Simulation summary

crystal & method & remark & result \\
\hline
Fm-3m NdSb(100) on P4/nmm CaHBr(001) & r²SCAN+rVV10 & - & closest atomic contact across the interface 3.57 Å; dipole-induced potential shift at the interface 0.274 eV \\
Li2PdO2(001) (Immm)/SiO2(10-11) (P3221), fit 2 & r²SCAN+rVV10 with HSE06 band edges & - & Ev(film) - Ev(substrate) 2.40 eV \\
CdS(10-10)/Mg interface & r2SCAN & - & interfacial energy -1.46 J/m^2 \\
InAsP (P fraction 0.25)/GaSb heterojunction on GaSb(001) & HSE06+SOC & - & Ec(second layer) - Ec(first layer) 0.757 eV; Ev(first layer) - Ev(second layer) -0.603 eV; computed bandgap of the first layer 0.435 eV; computed bandgap of the second layer 0.589 eV \\
P-3m1 ZrS2(0001) on P-3m1 CaMg2Bi2(0001), fit 2 & r²SCAN+rVV10 & - & interfacial work of separation 0.624 J/m^2; closest atomic contact across the interface 2.53 Å; dipole-induced potential shift at the interface 1.64 eV \\
P212121 BaSiO3(001) on R-3c Al2O3(0001) & r²SCAN+rVV10 with HSE06 band edges & - & Ev(film) - Ev(substrate) 0.228 eV; Ec(film) - Ec(substrate) -1.51 eV \\
BN(0001) (P63/mmc)/Si(110) (Fd-3m), fit 3 & r²SCAN+rVV10 with HSE06 band edges & - & Ev(film) - Ev(substrate) -1.73 eV; Ec(film) - Ec(substrate) 2.67 eV \\
Li(100) (Im-3m)/V3Ge(100) (Pm-3n) & r²SCAN+rVV10 & - & interfacial work of separation 1.95 J/m^2; closest atomic contact across the interface 2.55 Å; work function difference (film minus the substrate) -1.10 eV \\
Im-3m Nb(110) on Fm-3m Ba2MgWO6(110) & r²SCAN+rVV10 with HSE06 band edges & this method failed a lab check: a barrier's change between two metals on one substrate & Schottky barrier height for electrons 0.185 eV; Schottky barrier height for holes 4.10 eV \\
R-3m MgCN2(11-20) on Pnma GeS(100) & r²SCAN+rVV10 with HSE06 band edges & - & Ev(film) - Ev(substrate) -0.716 eV; Ec(film) - Ec(substrate) 2.62 eV \\
Cu(110) (Fm-3m)/Zr2N2S(10-10) (P63/mmc) & r²SCAN+rVV10 & - & closest atomic contact across the interface 1.99 Å; dipole-induced potential shift at the interface 0.103 eV \\
Fddd TiSi2(001) on P63/mcm Zr5Al3C(0001) & r²SCAN+rVV10 & - & closest atomic contact across the interface 1.83 Å \\